First-principles data

SrPbAc2O6 in R3; DFT-r2SCAN; minimum lead–oxygen bond distance d_min 2.18 Å; minimum strontium–oxygen bond distance d_min 2.41 Å; minimum actinium–oxygen bond distance d_min 2.46 Å
triclinic C34H32CoN6O6 in P-1; r2SCAN+rVV10; mean N Bader volume 14.0 Å³; mean H Bader volume 5.4 Å³; mean Co Bader volume 9.0 Å³; mean C Bader volume 10.7 Å³; mean O Bader volume 15.5 Å³
hexagonal LaK3Si2O7 in P6_3/mmc; DFT-r2SCAN; conduction-band effective mass 0.61 m₀
tetragonal CuLaO3 in P4/mbm; DFT-r2SCAN; ab-plane hole mass 0.60 m₀; hole effective mass along [001] 0.51 m₀
rhombohedral CuZnTiP3O12 in R3c; DFT-r2SCAN; stiffness matrix element C11 248 GPa; stiffness matrix element C12 113 GPa; stiffness matrix element C13 93.2 GPa; stiffness matrix element C33 214 GPa; stiffness matrix element C44 44.6 GPa; stiffness matrix element C14 -2.1 GPa
SrAgAsO4 in Cmcm; DFT-HSE06; calculated E_g^dir 4.11 eV; calculated electronic band gap E_g with SOC included 3.09 eV
hexagonal CuKTe in P6_3/mmc; r2SCAN+rVV10; bulk modulus 35 GPa
hexagonal Al3RhSr2 in P6_3/mmc; DFT-r2SCAN; mean Sr Bader volume 19.0 Å³; mean Rh Bader volume 31.8 Å³; mean Al Bader volume 20.8 Å³
MgAu14Sn in Amm2; DFT-r2SCAN; mean Mg Bader volume 5.6 Å³; mean Au Bader volume 18.7 Å³; mean Sn Bader volume 18.1 Å³
cubic AuSrBaP in F-43m; r2SCAN+rVV10; Pugh's ratio B/G 1.82; longitudinal sound velocity v_L 3.49 km/s; v_t 1.97 km/s; Debye sound velocity v_D 2.19 km/s; θ_Debye 214 K; κ_ph,min 0.45 W/m-K
rhombohedral Pa3MgRb3S8 in R-3m; r2SCAN+rVV10; V_zz at the Rb nucleus -6.40 ×10²¹ V/m²; η_Q(Rb) 0.51; magnitude of the Rb quadrupole coupling constant 20.7 MHz; max. NQR freq. (Rb) 10.8 MHz; V_zz at the Mg nucleus 0.13 ×10²¹ V/m²; η_Q(Mg) 0.00
rhombohedral Au3Sb2 in R-3m; DFT-r2SCAN; product of resistivity and electron mean free path along the least favourable axis 11.1 ×10⁻¹⁶ Ω m²
ScAg2Sn in Pmmn; DFT-r2SCAN; formation energy -0.29 eV/atom
MoPt5 in Cmmm; DFT-r2SCAN; stiffness matrix element C11 370 GPa; stiffness matrix element C12 225 GPa; stiffness matrix element C13 219 GPa; stiffness matrix element C22 367 GPa; stiffness matrix element C23 224 GPa; stiffness matrix element C33 364 GPa
tetragonal Cu4La5P4O4Cl2 in I4/mmm; DFT-r2SCAN; average partial charge on lanthanum by Bader partitioning 1.97 e; average partial charge on copper by Bader partitioning 0.20 e; average partial charge on phosphorus by Bader partitioning -0.93 e; average partial charge on oxygen by Bader partitioning -1.34 e; average partial charge on chlorine by Bader partitioning -0.79 e
orthorhombic ZnNiTa in Pmma; DFT-r2SCAN; electron occupation of the 5d subshell per tantalum atom 4.4; occupied Ta 5d band center relative to the Fermi level -2.62 eV; electron occupation of the 3d subshell per nickel atom 8.8; occupied Ni 3d band center relative to the Fermi level -2.35 eV; electron occupation of the 3d subshell per zinc atom 9.9; occupied Zn 3d band center relative to the Fermi level -7.71 eV
tetragonal Pt4Pd4V in I4/mmm; DFT-r2SCAN; shortest Pt–Pt bond length 2.67 Å; minimum vanadium–platinum bond distance d_min 2.71 Å; minimum vanadium–palladium bond distance d_min 2.72 Å
trigonal HfLi2N2 in P-3m1; DFT-r2SCAN; electron DOS mass m_de 2.8 m₀; N_C (300 K) 1.2e+20 cm^-3; energy separation to the next conduction band 2.62 eV; hole effective mass m_h* 0.59 m₀; hole density-of-states effective mass 1.4 m₀; effective density of states in the valence band at 300 K 4.1e+19 cm^-3
Zr3RhGa5 in P-62m; DFT-r2SCAN; N_4d(E_F) of Zr in states/(eV·Zr atom) 0.69; N_4d(E_F) of Rh in states/(eV·Rh atom) 0.26; N_4s(E_F) of Ga in states/(eV·Ga atom) 0.008; N_4p(E_F) of Ga in states/(eV·Ga atom) 0.10
rhombohedral NbAg6Cl12 in R-3; r2SCAN+rVV10; electron occupation of the 4d subshell per silver atom 9.8; occupied Ag 4d band center relative to the Fermi level -2.20 eV; electron occupation of the 4d subshell per niobium atom 3.5; electron occupation of the 3p subshell per chlorine atom 5.4; occupied Cl 3p band center relative to the Fermi level -3.04 eV
orthorhombic ZnCu6Mg5 in Immm; DFT-r2SCAN; wavelength of the reflectance dip 640 nm; reflectivity at the bottom of the spectral dip 65 %
triclinic C14H10O4N2 in P-1; r2SCAN+rVV10; formation energy -0.24 eV/atom
RhZnIn in P-62m; DFT-r2SCAN; V_zz at the Zn nucleus -4.03 ×10²¹ V/m²; η_Q(Zn) 0.08; magnitude of the Zn quadrupole coupling constant 11.9 MHz; max. NQR freq. (Zn) 3.57 MHz; V_zz at the In nucleus 5.95 ×10²¹ V/m²; η_Q(In) 0.54
tetragonal PtNiSi in P4/nmm; DFT-r2SCAN; stiffness matrix element C11 301 GPa; stiffness matrix element C12 189 GPa; stiffness matrix element C13 177 GPa; stiffness matrix element C33 403 GPa; stiffness matrix element C44 73.1 GPa; stiffness matrix element C66 99.2 GPa